Simulation summary

Compound & Case & Theory & Remark & Initial-state O 1s core-level binding energy shift relative to the O average in the defect-free film [eV] & Initial-state contribution to the O 1s binding energy shift, referenced to the same atom with no defect present [eV] \\
\hline
melt-quenched amorphous InGaZnO$_4$ (quench rate 270 K/ps) & O atom (bonded to 1 In and 2 Ga; to 1 In, 2 Ga and 1 Zn without the defect; 3.42 Å from the defect) at an O vacancy holding one H (charge +1; as H on metal; the missing O was bonded to 1 In, 1 Ga and 2 Zn; nearest metals Ga at 1.9 Å, In at 2.2 Å, Zn at 2.3 Å, Zn at 2.5 Å and Zn at 3.6 Å) & r2SCAN meta-GGA & not checked against measurements; a learned potential made the glass; includes a lasting rearrangement of the glass; without the cell's charged background, about 0.2 eV higher per unit of positive charge; with the core hole its sign may differ & -0.15 & -0.29 \\